At the r²SCAN level, InPt2Ti2 in P4/mbm, No. 127 shows a formation energy of -0.86 eV per atom.
According to r²SCAN, MgLi2Cl4 in Cmmm, No. 65 has a formation energy of -2.11 eV per atom.
At the HSE06 level, CuPbI3 in P63mc, No. 186 shows a calculated band gap of 2.11 eV.
At the VASP (PBEsol with hybrid band edges) level, 4H-SiC, doped with 10^20.3 cm⁻³ Al, grown at 1800 °C with anion share 1 (remark: in holes, at the solubility limit) shows a log10 of the doping limit per cm³ of 17.36.
According to r2SCAN+rVV10, Ba2As in I4/mmm has a formation energy of -1.08 eV per atom.
At the HSE06 level, Cd2OCl2 in P-3m1 shows a calculated least direct gap of 2.52 eV.
At the DFT code (r2SCAN) level, ZnO, doped with 10^15.5 cm⁻³ Na, grown at 750 °C with anion share 1 and 10^0 bar of hydrogen, annealed at 750 °C (remark: hydrogen from H2 or its compound with the anion, whichever gives it the lower chemical potential; an upper limit) shows a log10 of the compensating charge per cm³ of 12.
At the r²SCAN level, TbCo2Si2 in I4/mmm (remark: 4f moments left out) shows a net magnetic moment of 0.00 μB per atom.